When Ag₂HfZn₃ (P6/mmm) is calculated with r2SCAN, the average Bader volume per Hf atom is 17.4 Å^3, the average Bader volume per Ag atom is 18.6 Å^3 and the average Bader volume per Zn atom is 14.9 Å^3.
When F₆OsTl (R3̄m) is calculated with r2SCAN, the average Bader volume per Tl atom is 31.5 Å^3, the average Bader volume per Os atom is 10.4 Å^3 and the average Bader volume per F atom is 15.5 Å^3.
When CaU(PO4)2 (Pnma) is calculated with r2SCAN+U, the average Bader volume per Ca atom is 11.4 Å^3, the average Bader volume per U atom is 16.1 Å^3, the average Bader volume per P atom is 2.7 Å^3 and the average Bader volume per O atom is 14.6 Å^3.
When TaNb2Te4Se2 (P3m1) is calculated with r2SCAN+rVV10, the average Bader volume per Ta atom is 14.8 Å^3, the average Bader volume per Nb atom is 15.6 Å^3, the average Bader volume per Te atom is 33.3 Å^3 and the average Bader volume per Se atom is 30.1 Å^3.
We ran r2SCAN+U on Ag₃Cl₂F₆Pu (C2/m) and found that its average Bader volume per Ag atom is 21.6 Å^3, its average Bader volume per Pu atom is 14.9 Å^3, its average Bader volume per Cl atom is 29.2 Å^3 and its average Bader volume per F atom is 15.3 Å^3.
We ran r2SCAN on Mn₁₇ScZr (P1) and found that its average Bader volume per Sc atom is 12.7 Å^3, its average Bader volume per Zr atom is 16.8 Å^3 and its average Bader volume per Mn atom is 15.6 Å^3.
We ran r2SCAN on Ba₂CaCrN₄ (Pmmn) and found that its average Bader volume per Ba atom is 25.5 Å^3, its average Bader volume per Ca atom is 14.3 Å^3, its average Bader volume per Cr atom is 8.0 Å^3 and its average Bader volume per N atom is 17.6 Å^3.
When LiOTl (Pmmn) is calculated with r2SCAN+rVV10, the average Bader volume per Li atom is 2.9 Å^3, the average Bader volume per Tl atom is 29.2 Å^3 and the average Bader volume per O atom is 16.7 Å^3.
When Au₂Pd₂Pt (R3̄m) is calculated with r2SCAN, the average Bader volume per Pd atom is 14.9 Å^3, the average Bader volume per Pt atom is 16.4 Å^3 and the average Bader volume per Au atom is 17.0 Å^3.
When Br₃CaNa (R3̄) is calculated with r2SCAN+rVV10, the average Bader volume per Na atom is 9.8 Å^3, the average Bader volume per Ca atom is 13.7 Å^3 and the average Bader volume per Br atom is 42.4 Å^3.
We ran r2SCAN on ReSi₃U₂ (P6₃/mmc) and found that its average Bader volume per U atom is 18.9 Å^3, its average Bader volume per Re atom is 18.7 Å^3 and its average Bader volume per Si atom is 14.6 Å^3.
We ran r2SCAN on Ni₆SbY₁₂ (Im3̄) and found that its average Bader volume per Y atom is 20.3 Å^3, its average Bader volume per Ni atom is 26.3 Å^3 and its average Bader volume per Sb atom is 47.1 Å^3.
When CuMg₈Zn₄ (I4/m) is calculated with r2SCAN, the average Bader volume per Mg atom is 15.0 Å^3, the average Bader volume per Cu atom is 14.4 Å^3 and the average Bader volume per Zn atom is 27.2 Å^3.
When AuPt (R3̄m) is calculated with r2SCAN, the average Bader volume per Pt atom is 16.5 Å^3 and the average Bader volume per Au atom is 16.1 Å^3.
We ran r2SCAN on Al₄Ge₂NiY (R3̄m) and found that its average Bader volume per Y atom is 16.1 Å^3, its average Bader volume per Ni atom is 30.7 Å^3, its average Bader volume per Al atom is 8.5 Å^3 and its average Bader volume per Ge atom is 33.4 Å^3.
When Al₂NSc₆ (Fm3̄m) is calculated with r2SCAN, the average Bader volume per Sc atom is 13.5 Å^3, the average Bader volume per Al atom is 36.7 Å^3 and the average Bader volume per N atom is 14.2 Å^3.
We ran r2SCAN on Ca2ZnAl (Amm2) and found that its average Bader volume per Ca atom is 16.7 Å^3, its average Bader volume per Zn atom is 36.7 Å^3 and its average Bader volume per Al atom is 36.6 Å^3.
We ran r2SCAN on Al₂Ca₆Sb (Immm) and found that its average Bader volume per Ca atom is 19.2 Å^3, its average Bader volume per Al atom is 47.9 Å^3 and its average Bader volume per Sb atom is 63.0 Å^3.
When F₂MoO₂ (Cmcm) is calculated with r2SCAN+rVV10, the average Bader volume per Mo atom is 8.8 Å^3, the average Bader volume per O atom is 13.8 Å^3 and the average Bader volume per F atom is 13.4 Å^3.
We ran r2SCAN on AgAu3 (Cmmm) and found that its average Bader volume per Ag atom is 15.5 Å^3 and its average Bader volume per Au atom is 18.1 Å^3.
We ran r2SCAN on EuSn₃ (Pm3̄m) and found that its average Bader volume per Eu atom is 20.1 Å^3 and its average Bader volume per Sn atom is 29.2 Å^3.
We ran r2SCAN on AlRhY₄ (F4̄3m) and found that its average Bader volume per Y atom is 20.9 Å^3, its average Bader volume per Rh atom is 35.1 Å^3 and its average Bader volume per Al atom is 33.6 Å^3.
When Ga₂La₈Ni (C2/m) is calculated with r2SCAN, the average Bader volume per La atom is 29.3 Å^3, the average Bader volume per Ni atom is 27.3 Å^3 and the average Bader volume per Ga atom is 32.6 Å^3.
We ran r2SCAN on KNiPuS3 (Cmcm) and found that its average Bader volume per K atom is 21.3 Å^3, its average Bader volume per Ni atom is 12.9 Å^3, its average Bader volume per Pu atom is 18.8 Å^3 and its average Bader volume per S atom is 29.5 Å^3.